Calculated properties

rutile SnO2 (space group P42/mnm), vacancy–Sb complex (v_Sn–Sb_Sn), net charge -3 e
functional: r²SCAN
remark: such values missed their lab check, which had only other elements
initial-state Sn 3d BE shift vs. pristine bulk (one atom, 3.3 Å from defect center): -0.99 eV
initial-state EB(defective) − EB(pristine) for Sn 3d, averaged over 2 atoms 4.5 Å from the defect center: -1.13 eV
initial-state ΔEB(Sn 3d), defective minus perfect crystal, for a single atom 4.6 Å from the defect centre (lower signed value of 2 site types there): -1.64 eV
Sn 3d BE shift vs. defect-free bulk in the initial-state approximation (single atom 4.6 Å from the defect centre, higher-valued of 2 environments at this distance): -1.17 eV
initial-state Sn 3d BE shift vs. pristine bulk (one atom, 4.9 Å from defect center): -0.60 eV